First-principles data

* zinc-blende cadmium(II) oxide: DFT-PBE heat of formation -1.00 eV/atom; vs observed: CdO (monteponite, Fm-3m): formation enthalpy = -61.7 kcal/mol (298 K)
* tetragonal Sr2RuSnO6 [I4/m, no. 87]: DFT (r2SCAN) (remark: doubtful: it includes the strain energy of another functional's geometry) heat of formation -2.22 eV/atom
* tetragonal niobia [I4/mmm, no. 139]: DFT-PBEsol heat of formation -2.56 eV/atom; vs observed: Nb2O5 (high-temperature form, P2/m): formation enthalpy = -454 kcal/mol (298 K)
* rhombohedral ordered In0.75Al0.25N [R3m, no. 160]: DFT-PBE heat of formation -0.20 eV/atom
* PtAgCuTa [Pmmm]: WC heat of formation 0.02 eV/atom
* B20 CoSi [P213]: rSCAN heat of formation -0.47 eV/atom; vs observed: formation enthalpy = -100 kJ/mol (298 K)
* tetragonal ordered ZnS0.5Se0.5 [P-4m2, no. 115]: DFT-PBEsol heat of formation -0.74 eV/atom
* orthorhombic HfZrTi2O8 [Pmm2, no. 25]: DFT (LDA) (remark: doubtful: it includes the strain energy of another functional's geometry) heat of formation -3.66 eV/atom
* tetragonal Y2AuAgSb4 [P-4m2, no. 115]: PET-OMat-S (machine-learned potential) heat of formation -0.64 eV/atom
* cubic Pb2ZrRuO6 [Fm-3m, no. 225]: SevenNet-0 (machine-learned potential) heat of formation -1.68 eV/atom
* MnFe2Co2 [Imm2]: DFT-PBEsol (remark: doubtful) heat of formation 0.04 eV/atom
* tetragonal CaPb [P4/mmm, no. 123]: RPBE (remark: doubtful: it includes the strain energy of another functional's geometry) heat of formation -0.46 eV/atom; vs observed: formation enthalpy = -119.7 kJ/mol